We ran r2SCAN on wurtzite Al0.75Sc0.25N with Ga on 16.7% of the cation sites ((0001) film at +1% biaxial strain, one quasi-random Al28Sc12Ga8N48 cell) (remark: the same calculation in r2SCAN+rVV10 missed its lab check) and found that its squared thickness-mode coupling factor k_t² is 15.8 %. When w-ZnO:Cd with Cd at 25% of cation sites ((0001)-oriented film at +2% biaxial strain, single Zn36Cd12O48 special quasirandom structure) is calculated with r2SCAN+rVV10 (remark: not checked against measurements), the squared thickness-mode coupling factor k_t² is 18.3 %.